With DFT-r2SCAN, we obtain for AlRhNpO₆ in P4₂nm a net spin moment of 0.00 Bohr magnetons per atom.
With DFT-r2SCAN, we obtain for CaLa₇Sc₈O₂₄ in Pm a net spin moment of 0.02 Bohr magnetons per atom.
With DFT-r2SCAN, we obtain for K2ReF6 in P42/mnm a net spin moment of 0.33 Bohr magnetons per atom.
Calculations on K₄ZnPu₃O₁₂ in Im3̄m with r2SCAN+U yield a net spin moment of 0.00 Bohr magnetons per atom.
Calculations on HfVBr₆ in P3̄1m with r2SCAN+U+rVV10 yield a net spin moment of 0.00 Bohr magnetons per atom.
Calculations on RhPt₁₂Sn₃ in P4/mmm with DFT-r2SCAN yield a net spin moment of 0.21 Bohr magnetons per atom.
With r2SCAN+rVV10, we obtain for Ba₄ZnIn in P4/mmm a net spin moment of 0.03 Bohr magnetons per atom.
With DFT-r2SCAN, we obtain for WMoCr in I4mm a net spin moment of 0.00 Bohr magnetons per atom.
Calculations on CrCo₆Al₅ in Cmmm with DFT-r2SCAN yield a net spin moment of 0.00 Bohr magnetons per atom.
With r2SCAN+rVV10, we obtain for TlMgPuCl₆ in P3̄1c a net spin moment of 0.56 Bohr magnetons per atom.
Calculations on RbLiPuS3 in Cmcm with r2SCAN+rVV10 yield a net spin moment of 0.67 Bohr magnetons per atom.
Calculations on MnFe₂Ga₃ in Cmmm with DFT-r2SCAN yield a net spin moment of 0.00 Bohr magnetons per atom.
With DFT-r2SCAN, we obtain for RaCrTeO₆ in C2 a net spin moment of 0.00 Bohr magnetons per atom.
With DFT-r2SCAN, we obtain for Ni₄PdN in C2/c a net spin moment of 0.00 Bohr magnetons per atom.
With DFT-r2SCAN, we obtain for VCr2Mn3 in P4/mmm a net spin moment of 0.29 Bohr magnetons per atom.
Calculations on Sc₅Co₂Ga in I4/mcm with DFT-r2SCAN yield a net spin moment of 0.00 Bohr magnetons per atom.
With DFT-r2SCAN, we obtain for EuBi₂O₄Br in P4/mmm a net spin moment of 0.00 Bohr magnetons per atom.
With DFT-r2SCAN, we obtain for Sr₃Ti₂RuO₉ in P3̄m1 a net spin moment of 0.13 Bohr magnetons per atom.
With DFT-r2SCAN, we obtain for MnRh2Ir in P4/mmm a net spin moment of 0.00 Bohr magnetons per atom.
With DFT-r2SCAN, we obtain for ordered Hf₀.₂₅Zr₀.₇₅Co in Pmmm a net spin moment of 0.49 Bohr magnetons per atom.
With DFT-r2SCAN, we obtain for V₂Pd₉Pt in P4/mmm a net spin moment of 0.00 Bohr magnetons per atom.
Calculations on Li₂CuBr₄ in C2/m with r2SCAN+U yield a net spin moment of 0.00 Bohr magnetons per atom.
Calculations on PtGaCrO₆ in P4₂nm with DFT-r2SCAN yield a net spin moment of 0.11 Bohr magnetons per atom.
Calculations on VRh4Zn2In in P4/mmm with DFT-r2SCAN yield a net spin moment of 0.00 Bohr magnetons per atom.